* Cu2MgMn4(PO4)6 (P1): r2SCAN+U C$_{45}$ 9.3 GPa, C$_{46}$ 7.2 GPa, C$_{56}$ 5.8 GPa
* Sc$_{4}$C$_{2}$Sb (Cmcm, #63): DFT (r2SCAN) mean atomic volume 17 Å^3/atom
* monoclinic Rb2TiI4Br2 (C2/m, monoclinic): r2SCAN+rVV10 mean Rb Bader volume 29.4 Å3, mean Ti Bader volume 10.0 Å3, mean I Bader volume 46.6 Å3, mean Br Bader volume 36.6 Å3
* SrBeUN$_{3}$ (P2$_{1}$/m, #11): DFT (r2SCAN) E_above_hull 35 meV atom⁻¹, cohesive energy E$_{c}$ 5.64 eV atom⁻¹, mass per unit volume 7.19 g/cc, spin-orbit-corrected formation energy per atom -1.424 eV atom⁻¹
* YbHfIr$_{2}$ (P4/mmm, #123): DFT (r2SCAN) magnetization 0.067 T, degree of spin polarisation at the Fermi energy -74 %
* MgAuO$_{2}$ (Cmmm, #65): DFT (r2SCAN) Pugh's ratio B/G 2.52, longitudinal sound velocity 5.10 km/s, v$_{t}$ 2.60 km/s, average acoustic velocity 2.91 km/s, Debye temperature θ$_{D}$ 379 K, minimum lattice thermal conductivity κ$_{min}$ 1.1 W/(m·K)
* ordered Rb$_{0.5}$K$_{0.5}$Cl$_{3}$ (P2/m, #10): r2SCAN+rVV10 shifted to the HSE06 gap calculated onset–gap separation (E$_{onset}$ − E$_{gap}$) 0.12 eV, direct optical absorption onset E$_{onset}$ at 10 μm⁻¹ 3.91 eV, absorption coefficient at 589 nm from direct transitions 0.00 per μm, maximum theoretical PV efficiency for a 0.5-micrometer-thick absorber (direct absorption only) 0.2 %
* K$_{4}$CePu$_{3}$S$_{8}$ (R-3m, #166): r2SCAN+rVV10 5f orbital population per Pu atom (occupied states) 5.3, occupied Pu 5f band center relative to the valence band maximum -1.08 eV, 3p orbital population per S atom (occupied states) 4.8, occupied S 3p band center relative to the valence band maximum -3.21 eV
* HfTaFe$_{4}$ (F-43m, #216): DFT (r2SCAN) bulk elastic modulus 178 GPa
* CsIrPoO$_{6}$ (Imma, #74): DFT (r2SCAN) N_5d(E$_{F}$) of Ir in states/(eV·Ir atom) 0.69, N_6p(E$_{F}$) of Po in states/(eV·Po atom) 0.031, N_2p(E$_{F}$) of O in states/(eV·O atom) 0.18
* CsLiPtCl$_{6}$ (P312, #149): r2SCAN+rVV10 electron effective mass 8.10 m_0
* Ca$_{6}$IrSb$_{2}$ (P-62m, #189): r2SCAN+rVV10 N_3d(E$_{F}$) of Ca in states/(eV·Ca atom) 0.31, N_5d(E$_{F}$) of Ir in states/(eV·Ir atom) 0.11, N_5s(E$_{F}$) of Sb in states/(eV·Sb atom) 0.012, N_5p(E$_{F}$) of Sb in states/(eV·Sb atom) 0.10